Calculated properties

Ag₂WS₄ (space group I4̄2m) was studied in r²SCAN+rVV10, where its volume per atom equals 24.0 Å³/atom.